Simulation summary

compound  system  functional  remark  result
interstitial H in amorphous In-Ga-Zn oxide (In:Ga:Zn = 1:1:2)  mean over samples  DD-PBE0  a learned potential made the glass; not checked against measurements; some of its traps are shallow in r2SCAN, and may ionise in a larger cell  CTL (+1/-1) depth from the CBM, most stable site at each charge -0.09 eV
an interstitial O2 molecule in amorphous InGaZnO4 of low density (5.53 g/cm³)  at a site beside a void where it rests at charge 0 as a triplet O2 molecule, with O bonded to no metal, and O bonded to no metal  HSE06  a learned potential made the glass; not checked against measurements, and a related check on crystals missed; one site in one model; includes a lasting rearrangement of the glass  trap depth Ec − Et (0/2−) 0.72 eV; trap depth Ec − Et (0/−) 1.10 eV; trap depth Ec − Et (−/2−) 0.35 eV